Calculated properties

Cmce CoGe2(110) on F-43m CuI(110); r2SCAN+rVV10 (remark: this method failed a lab check: work of separation); interface separation energy 1.21 J m⁻²